First-principles data

hydroxylated (001) surface of anatase TiO2 with 4.7 terminal OH groups per nm², C atom (bonded to O and 2 C; one of 2 alike) of intact adsorbed acetylacetone (enol), coverage = 0.78/nm2 by PBEsol ΔSCF on r²SCAN+rVV10 geometries (remark: not checked against measurements; the real surface's full reconstruction is left out; less sure, as electrons probably drifted into a level that the hole pulls down) => C 1s CLS relative to the C bonded to O and 2 C in gas-phase acetylacetone (Hacac), with C–O bond 1.25 Å and C–C bonds 1.43 to 1.50 Å 0.04 eV
Si(100)-(2×1), with one F on each dimer atom, Si atom (in SiH4, which has no bond to the surface; bonded to 4 H) of reacted Si2H6 (split into H4Si (with no bond to the surface) and FH2Si (with F from the slab, on Si)), coverage 0.85 per nm² by r²SCAN ΔSCF on r²SCAN+rVV10 geometries (remark: not checked against measurements; other products may be lower) => ΔEB(Si 2p3/2) relative to Si coordinated by 3 H and one Si in Si2H6 gas -0.05 eV, initial-state Si 2p3/2 binding energy shift with respect to Si bound to 3 H and another Si in gaseous Si2H6 0.87 eV, final-state contribution to the Si 2p3/2 core-level shift relative to Si bonded to 3 H and Si in gas-phase Si2H6 -0.92 eV
amorphous In-Ga-Zn oxide (In:Ga:Zn = 4:1:1), O atom (bonded to 3 In and 1 Zn; 3.98 Å from the defect) at interstitial H (charge -1; as a hydroxyl; nearest metals Ga at 2.5 Å, Ga at 2.5 Å, In at 2.6 Å, In at 2.7 Å and In at 2.8 Å) by HSE06 on r²SCAN geometries (remark: such values missed their lab check; a learned potential made the glass; the structure isn't a minimum in HSE06; metals trap two of the electrons, and in HSE06 such forms are almost never as stable as charge +1) => electric quadrupole coupling constant C_Q of the O-17 nucleus -2.19 MHz
hexagonal GeO2, H interstitial next to the H interstitial, charge +1, spin 1/2, about C1 symmetry, nucleus: O with 2 Ge at 1.73 to 1.74 Å, 1.74 Å from the atom with the most spin by hybrid DFT (HSE06) (remark: this charge is never the stable one) => principal component of A(¹⁷O) with the smallest absolute value -106 MHz, principal component of A(¹⁷O) with the second-largest magnitude -106 MHz, ¹⁷O principal hyperfine coupling constant (largest in magnitude) -129 MHz, A_iso^core(¹⁷O) 3.05 MHz
amorphous In-Ga-O with In:Ga = 1:1, O atom (bonded to 3 In and 1 Ga; 2.79 Å from the defect) at interstitial H (charge -1; as a hydroxyl; nearest metals Ga at 2.4 Å, In at 2.5 Å, In at 2.6 Å, Ga at 3.1 Å and In at 3.2 Å) by DFT (r2SCAN) (remark: such values missed their lab check; a learned potential made the glass; metals trap two of the electrons, and in HSE06 such forms are almost never as stable as charge +1; includes a lasting rearrangement of the glass) => electric quadrupole coupling constant C_Q of the O-17 nucleus 2.51 MHz, EFG asymmetry parameter η 0.33
the aqueous cleavage of the Ge-Ge bond of Ge(GeH3)(OH)2-GeH3 (a cluster model of germanium) by HF2⁻, 3 further explicit waters, etchant at 1 mol/L, associative path by B3LYP-D4/C-PCM (remark: this method missed its lab check; ωB97M-V's barriers for Ge and SiGe are far above those from measured etch rates) => Gibbs free energy increase at 25 °C between the two points that define the ωB97M-V barrier 118.9 kJ mol⁻¹
ordered Hf0.5Zr0.5O2 (space group Pc), W at the Hf position next to Mg at the Hf position, polar orthorhombic phase, Hf and Zr in alternate (001) planes, charge -2, spin 1, about C1 symmetry, nucleus: W with 7 O at 2.02 to 2.29 Å, part of the defect and with the most spin by PBEsol on HSE06 geometries (remark: transition-metal guests' couplings missed their lab check; the orbital term is left out, and may be large; the isotropic part lacks core polarization) => axial hyperfine parameter b for ¹⁸³W (with A∥ = a + 2b) 9.23 MHz
Rh(hfac)(CO)2 adsorbed on Rh(211) precovered with 4.5 Si per nm², 1.78 nm² cell, hfac: hexafluoroacetylacetonate by r²SCAN+rVV10//rev-vdW-DF2 (remark: the same calculation in rev-vdW-DF2 missed its lab check on clean surfaces; the slab's lower magnetic state isn't used) => adsorption energy ΔE_ads (exothermic negative) -4.34 eV
monoclinic Ga2O3, Hg at the Ga position, charge 0, spin 1/2, on the Ga site with 6 O at a mean 2.00 Å, about C1 symmetry, nucleus: O with 3 Ga at 1.88 to 2.13 Å and 1 Hg at 2.15 Å, 2.15 Å from the atom with the most spin by hybrid DFT (HSE06) => isotropic ¹⁷O hyperfine constant A_iso -47.1 MHz, anisotropic ¹⁷O hyperfine coupling constant b (A∥ = a + 2b) -35.3 MHz, nuclear quadrupole coupling constant of ¹⁷O 3.23 MHz, EFG asymmetry parameter η 0.83, Voronoi atomic spin population ρ 0.207 electrons, s-projected spin magnetization within the atom's PAW sphere 0.007 electrons
aqueous reaction of H3PO4 with Ti(OH)3-NHTi(OH)3 (a model cluster for the oxidised surface of titanium nitride) that breaks the Ti–N bond, 3 extra explicit H2O, [etchant] = 1 M, incoming ligand coordinates to the metal first by ωB97M-V/SMD//B3LYP-D4 (remark: this method missed its lab check; no saddle was found, so a constrained structure stands in for it; includes the metal's uptake of water; the metal may hold too few waters; forms with a further bridge, which can be much lower, were left out) => G_rel of transition state 2 (H transfer and Ti–N bond rupture, 25 °C, zero at the isolated reactants) -34.3 kJ mol⁻¹
the aqueous cleavage of the Zr-O bond of Zr(OH)F2-OZr(OH)3 (a cluster model of ZrO2) by F⁻, 3 further explicit waters, etchant at 1 mol/L, a path on which the metal first binds the new group by ωB97M-V/SMD//B3LYP-D4 (remark: this method missed its lab check; includes the metal's uptake of water; the metal may hold too few waters; forms with a further bridge, which can be much lower, were left out) => electronic complexation energy (reactant complex minus separated reactants) -155.2 kJ mol⁻¹, ΔEel(separated reactants → TS1, Zr–F formation + H transfer) -116.8 kJ mol⁻¹, first-intermediate electronic energy (after the metal binds a new group other than water, before bond cleavage) referenced to the reactants at infinite separation -202.2 kJ mol⁻¹, second-step (H transfer) transition-state electronic energy relative to the reactants at infinite separation -147.3 kJ mol⁻¹, electronic energy of the second intermediate (bond intact, new non-water ligand on the metal) relative to separated reactants -206.1 kJ mol⁻¹, relative electronic energy of TS3 (Zr-O scission, separated reactants set to zero) -150.4 kJ mol⁻¹
MgO (space group Fm-3m), Os at the Mg position, total magnetic moment 0 μB for q = 0 and 1 μB for q = -1 by HISS (remark: from an extrapolated curve; such values missed their lab check) => relaxation energy in charge state -1, from the equilibrium geometry of charge state 0 1.95 eV, dimensionless Huang–Rhys coupling constant S for the defect relaxing in charge state -1 from its charge 0 geometry 33